{"compound": "La2WN3", "space_group": "No. 71", "method": "DFT-r2SCAN", "shear modulus of elasticity [GPa]": 83, "Young's modulus [GPa]": 211}
{"compound": "YSc3O6", "space_group": "No. 206", "method": "DFT-r2SCAN", "hole self-trapping energy [eV]": 0.50, "single-particle level of the hole polaron measured from the VBM [eV]": 1.61, "depth of the small hole polaron state localised on oxygen [eV]": 1.61}